LAK on r2SCAN geometries predicts that an O atom (bonded to 3 In and 1 Ga; 3.72 Å from the defect) at interstitial H (charge +1; as a hydroxyl; nearest metals In at 2.5 Å, In at 2.5 Å, In at 2.8 Å, In at 3.0 Å and In at 3.1 Å) in non-crystalline In-Ga oxide of metal composition In:Ga = 2:1 (remark: such values missed their lab check; a learned potential made the glass) has a ¹⁷O NMR quadrupolar coupling parameter C_Q of -2.15 MHz. r2SCAN meta-GGA gives an O atom (bonded to 3 In; 2.87 Å from the defect) at an O vacancy with one H 3.6 Å away (charge -1; as H on metal; the missing O was bonded to 3 In and 1 Ga; the metals nearest to the vacant site are Zn at 1.5 Å, Ga at 1.6 Å, In at 2.5 Å, Zn at 2.8 Å and Zn at 3.5 Å) in amorphous In-Ga-Zn oxide (In:Ga:Zn = 3:1:2) (remark: such values missed their lab check; a learned potential made the glass; it may ionize in a larger cell; metals trap two of the electrons, and in HSE06 such forms are almost never as stable as charge +1) a ¹⁷O NMR quadrupolar coupling parameter C_Q of 4.29 MHz and an electric-field-gradient (EFG) asymmetry η of 0.34. r2SCAN meta-GGA gives an O atom (bonded to 4 Zn; 2.70 Å from the defect) at an O vacancy holding one H (charge -1; as H on metal; the missing O was bonded to 4 Zn; nearest metals Zn at 1.6 Å, Zn at 1.8 Å, Zn at 1.8 Å, Zn at 2.5 Å and Zn at 3.4 Å) in amorphous Ga-Zn oxide (Ga:Zn = 1:5) (remark: such values missed their lab check; a learned potential made the glass; metals trap two of the electrons, and in HSE06 such forms are almost never as stable as charge +1) a ¹⁷O NMR quadrupolar coupling parameter C_Q of 1.76 MHz and an electric-field-gradient (EFG) asymmetry η of 0.75. LAK on r2SCAN geometries predicts that an O atom (bonded to 1 Ga and 3 Zn at 1.86 to 2.09 Å) in non-crystalline Ga-Zn oxide of metal composition Ga:Zn = 1:1 (defect-free quenched configuration #5) (remark: such values missed their lab check; a learned potential made the glass) has a ¹⁷O NMR quadrupolar coupling parameter C_Q of 3.51 MHz. LAK on r2SCAN geometries predicts that an O atom (bonded to 4 In; 2.58 Å from the defect) at interstitial H (charge -1; as a hydroxyl; nearest metals In at 2.5 Å, In at 2.7 Å, In at 2.9 Å, In at 2.9 Å and In at 3.1 Å) in amorphous form of In$_2$O$_3$ (remark: such values missed their lab check; a learned potential made the glass; the structure isn't a minimum in HSE06; it may ionize in a larger cell; metals trap two of the electrons, and in HSE06 such forms are almost never as stable as charge +1) has a ¹⁷O NMR quadrupolar coupling parameter C_Q of 3.78 MHz. r2SCAN with semicore states gives an O atom (bonded to 1 In and 3 Ga at 1.89 to 2.46 Å) in non-crystalline In-Ga oxide of metal composition In:Ga = 1:5 (defect-free quenched configuration #4) (remark: such values missed their lab check; a learned potential made the glass) a ¹⁷O NMR quadrupolar coupling parameter C_Q of -2.16 MHz. LAK on r2SCAN geometries predicts that an O atom (bonded to 3 Ga; 1.93 Å from the defect) at an O vacancy holding two H (charge +2; as one H on metal and a hydroxyl; the missing O was bonded to 2 Ga and 1 Zn; nearest metals Ga at 1.8 Å, Ga at 1.9 Å, Zn at 2.6 Å, Ga at 2.9 Å and Ga at 3.7 Å) in amorphous In-Ga-Zn oxide (In:Ga:Zn = 1:4:1) (remark: such values missed their lab check; a learned potential made the glass) has a ¹⁷O NMR quadrupolar coupling parameter C_Q of 4.75 MHz. HSE06 on r2SCAN geometries gives an O atom (bonded to 1 In, 1 Ga and 1 Zn; 2.78 Å from the defect) at an O vacancy with one H 2.1 Å away (charge -1; as H on metal; the missing O was bonded to 2 Ga and 1 Zn; the metals nearest to the vacant site are Ga at 1.4 Å, Ga at 1.4 Å, Zn at 2.1 Å, In at 3.1 Å and Zn at 3.1 Å) in amorphous In-Ga-Zn-O (In:Ga:Zn = 1:1:2) (remark: such values missed their lab check; a learned potential made the glass; metals trap two of the electrons, and in HSE06 such forms are almost never as stable as charge +1) a ¹⁷O NMR quadrupolar coupling parameter C_Q of 5.36 MHz.